Computed values

According to r²SCAN, a (110) slab of Sc<sub>6</sub>Fe<sub>2</sub>Al (space group Immm, orthorhombic) has a vacuum work function of 3.48 eV. At the r²SCAN level, the (100) surface of V6Ni16Si7 (space group Fm-3m) shows a vacuum work function of 4.91 eV. At the r²SCAN level, the (021) surface of LiEr4Ge4 (space group Pnma) shows a vacuum work function of 3.46 eV. According to r²SCAN, a (102) slab of Pd<sub>8</sub>Sn<sub>2</sub>Ge (space group P4/mmm, tetragonal) has a vacuum work function of 4.38 eV. According to r²SCAN, a (203) slab of Th<sub>3</sub>OsPt<sub>2</sub> (space group Pnma, orthorhombic) has a vacuum work function of 3.47 eV. At the r²SCAN level, a (116) slab of Ca<sub>2</sub>Pt<sub>7</sub>HgP<sub>3</sub> (space group I-4m2, tetragonal) shows a vacuum work function of 4.45 eV. According to r²SCAN, a (010) slab of CaBi<sub>2</sub> (space group Cmcm, orthorhombic) has a vacuum work function of 3.52 eV. At the r²SCAN level, a (211) slab of L10 MnPd (space group P4/mmm, tetragonal) shows a vacuum work function of 4.21 eV.